{"formula": "silicon carbide", "sg": "P63mc", "case": "Nb substituting for Si at the C-core basal-plane 90° Shockley partial, 4H polytype, Burgers vector 1/3⟨1-100⟩, line along ⟨11-20⟩, glide plane (0001), core structure: glide set, with the double-period reconstruction, one defect per 12.3 Å of line", "xc": "HSE06 on r2SCAN geometries", "remark": "the same calculation in r2SCAN missed its lab check in Si", "segregation energy from the bulk (charge state +1) to the dislocation core (charge state -1), Fermi level at mid-gap, sign chosen so that positive means attraction [eV]": 1.14, "Eb to the dislocation (q = +1, Eb > 0 attractive) [eV]": 0.94, "Eb to the dislocation (q = -1, Eb > 0 attractive) [eV]": 2.91}